First-principles data

At the transition-state theory on r2SCAN+rVV10 level, a single Mo atom adsorbed on Cu(110) (remark: this method missed its lab check on barriers; the adatom is metastable, as it's lower once it enters or rearranges the surface; functionals disagree on its spin; only a scale, as the barrier is under 3 kT) shows a surface-diffusion hop rate per path, lowest-barrier direction, 400 °C of 1.1e+11 s⁻¹.

At the transition-state theory on r2SCAN+rVV10 level, a single Ru adatom on Ru(0001) with a quarter monolayer of S (remark: not checked against measurements; functionals disagree on its spin; the added element's arrangement is assumed) shows a surface-diffusion hop rate per path, lowest-barrier direction, 25 °C of 97 s⁻¹, a surface-diffusion hop rate per path, lowest-barrier direction, 100 °C of 12000 s⁻¹, a surface-diffusion hop rate per path, lowest-barrier direction, 250 °C of 3.1e+06 s⁻¹ and a surface-diffusion hop rate per path, lowest-barrier direction, 400 °C of 6.7e+07 s⁻¹.

According to transition-state theory on RPBE with r2SCAN+rVV10's prefactor, a single ruthenium adatom on Mo(110) whose surface layer is a quarter Pt (remark: not checked against measurements; the added element's arrangement is assumed) has a surface-diffusion hop rate per path, lowest-barrier direction, 25 °C of 1.3e-05 s⁻¹, a surface-diffusion hop rate per path, lowest-barrier direction, 100 °C of 0.034 s⁻¹, a surface-diffusion hop rate per path, lowest-barrier direction, 250 °C of 280 s⁻¹ and a surface-diffusion hop rate per path, lowest-barrier direction, 400 °C of 40000 s⁻¹.

According to transition-state theory on r2SCAN+rVV10, a W self-adatom on W(110) with 25 at.% Sn in the outermost layer (remark: not checked against measurements; the added element's arrangement is assumed) has a surface-diffusion hop rate per path, lowest-barrier direction, 25 °C of 8.8e-28 s⁻¹, a surface-diffusion hop rate per path, lowest-barrier direction, 100 °C of 7.3e-20 s⁻¹, a surface-diffusion hop rate per path, lowest-barrier direction, 250 °C of 7.8e-11 s⁻¹ and a surface-diffusion hop rate per path, lowest-barrier direction, 400 °C of 7.8e-06 s⁻¹.